Compound; Symmetry; Functional; Computed band gap [eV]
C6H6KLiO7; P-1; DFT-HSE06; 6.29
CeBrCl3; C2/m; DFT-HSE06; 1.73
YMnW2O8; P1; DFT-HSE06; 1.70
BiGa₂Sb; I-42d; r2SCAN+rVV10; 0.00
Rb3KVCl6; R-3c; r2SCAN+U+rVV10; 3.46
Cu₂Pd₃Mg; P-3m1; DFT-r2SCAN; 0.00
ZrTi7Co5; Imm2; DFT-r2SCAN; 0.00
K3CuS2; R-3c; DFT-HSE06; 3.38
AlSr₃HO₄; I4/mcm; GW (G₀W₀@r2SCAN); 7.27
Li2HgCdF6; Cm; DFT-HSE06; 4.48
NbAsO₄; Pnna; DFT-HSE06; 3.69
C₇H₃Br₂NO; P-1; r2SCAN+rVV10; 3.51
ScCd₂NaF₈; Cmmm; DFT-HSE06; 6.60
MoBaF₅; P2₁2₁2₁; DFT-HSE06; 4.02
Cu₅Sr₂Ge₃; Ibam; DFT-r2SCAN; 0.00
C₁₆H₉NO₆; Pc; DFT-HSE06; 2.52
CrFeF₅; P-1; DFT-HSE06; 3.35
ZrH₂Se; R3m; DFT-HSE06; 0.91
PtCo₃; Imm2; DFT-r2SCAN; 0.00
ThAg₃I₈; R-3m; DFT-HSE06; 0.00
In₃AsTe₃; Cm; GW (G₀W₀@HSE06); 0.73
PdAg₃F₈; R-3m; DFT-HSE06; 0.00
K3La2NpS6; C2/m; DFT-HSE06; 2.09
CaAg2PuCl8; P2/m; DFT-HSE06; 1.16